TiZn (space group P4/mmm, no. 123), (101) face, 13.5 Å film | LDA | DOS near EF (about ±0.2 eV) 1.258 states/eV per atom
ordered Mg0.25Hg0.25Zn0.125Cd0.375S (space group Pm, no. 6) | HSE06 | theoretical energy band gap 1.89 eV
Hf4Zr8AgAu3 (space group I4/mmm, no. 139) | r2SCAN | formation energy from the elements -0.28 eV per atom
Ba3LaTa2O9 (space group P-3m1), Sb substituting for Ta, 1 in 6 | r2SCAN | lattice parameter a 6.077 Å | length of lattice vector c 7.412 Å | mean distance between the dopant and its 6 nearest neighbours 2.277 Å | relative variation of the volume per atom 1.726 %
NbCo3 (space group P3m1), neutral Co vacancy (site 5 of 5), 36-atom cell, Co-rich | MACE-MPA-0 (machine-learned potential) (remark: not the ground state) | formation enthalpy 2.00 eV
Ti2Co3Sn2 (space group R3m, no. 160), Al-for-Co substitution (site 2 of 3), 1 in 12 | r2SCAN | substitution energy E_sub 0.92 eV
PtSeTe (space group P3m1, no. 156), neutral Se-site vacancy (site 4 of 4), 36-atom cell, from the pure elements | r2SCAN+SOC (remark: doubtful: it includes the strain energy of another functional's geometry) | formation enthalpy 1.68 eV
RbMg4Sb3 (space group P4/mmm), neutral Rb interstitial, 32-atom cell, from the pure elements | MACE-MPA-0 (machine-learned potential) | formation enthalpy 0.76 eV
Ba2CdAsBi (space group Cmc21), (110) surface, 18.3 Å film | HSE06 | avg. NN distance rNN 2.959 Å | slab thickness d between the centres of the outermost atoms 18.15 Å | closest atom–atom distance 2.642 Å
VNi3 (space group Pmmn) | MS1 | DOS near EF (about ±0.2 eV) 0.775 states/eV per atom
TlSbO4 (space group Cmmm), (100) surface, 10.3 Å film | r2SCAN | work function 7.13 eV
ordered Mg0.5Cd0.25Zn0.25O (space group P4/mmm, no. 123), neutral O-site vacancy (next to 1 Cd, 3 Mg and 2 Zn), 32-atom cell, from the pure elements | r2SCAN+rVV10 (remark: doubtful: it includes the strain energy of another functional's geometry) | formation enthalpy 4.99 eV
Au4Pd3 (space group Immm) | r2SCAN | θD from elastic constants 211.6 K
NbNi2Sn (space group Fm-3m, no. 225), (110) face, 8.7 Å film | r2SCAN | surface formation energy 1.43 J/m2
L11 PtCu (space group R-3m, no. 166), Sn-for-Pt substitution, 6.25% Sn | r2SCAN+SOC | DOS near EF (about ±0.4 eV) 0.462 states/eV per atom
InRhBr6 (space group C2, no. 5) | sX-LDA | theoretical energy band gap 2.92 eV